First-principles data

## amorphous InGaZnO4 (cooled at 270 K/ps), O atom (bonded to 1 In and 2 Ga; 3.90 Å from the defect) at an O vacancy holding one H (charge -1; as H on metal; the missing O was bonded to 1 In and 3 Zn; nearest metals In at 1.6 Å, In at 1.8 Å, Zn at 2.0 Å, Zn at 3.6 Å and In at 3.9 Å)
r²SCAN results
remark: such values missed their lab check; a learned potential made the glass; metals trap two of the electrons, and in HSE06 such forms are almost never as stable as charge +1; includes a lasting rearrangement of the glass
¹⁷O NMR quadrupolar coupling parameter C_Q: 5.34 MHz
asymmetry parameter of the nuclear quadrupole interaction: 0.83